Calculated properties

V3Mn4Al (space group Pmmm) was studied in r²SCAN, where its maximum local magnetic moment equals 3.00 μ_B, its μ_0M_s equals 0.44 T and its abs((N_↑ − N_↓)/(N_↑ + N_↓)) at EF equals 58 %.
Within r2SCAN+rVV10, LiEr3In4 (space group No. 229) is found to have a volume per atom of 24.3 Å^3/atom.
Within r²SCAN, Al8C3N4 (space group No. 166) is found to have an incompressibility of 184 GPa.
ZrFe6Sn6 (space group No. 191) was studied in r²SCAN, where its total magnetic moment per atom equals 0.00 Bohr magnetons per atom.
NiPt3O6 (space group Cmmm) was studied in r2SCAN+U+rVV10, where its shear modulus equals 74 GPa and its Young's modulus of elasticity equals 201 GPa.
Within GGA-PBEsol, a (01-12)-oriented Nb7Ni6 μ phase surface (without spin polarization) is found to have a specific surface energy of 2.71 J/m².
BeZnGe2As4 (space group No. 121) was studied in HSE, where its calculated VBM–CBM gap equals 0.49 eV.
Within r2SCAN+rVV10, ilmenite-type zinc metastannate is found to have a volume per atom of 11.3 Å^3/atom.